First-principles data

PBEsol on HSE06 geometries run on gallium arsenide, vacancy–Si complex (VAs–SiAs), charge -1, spin 1/2, about C1 symmetry, nucleus: As with 4 Ga at 2.44 to 2.48 Å, 2.48 Å from the atom with the most spin (remark: this charge is never the stable one) finished: quadrupole coupling eQVzz/h of ⁷⁵As = 30.3 MHz, net spin on the atom (in its Voronoi cell) = 0.057 electrons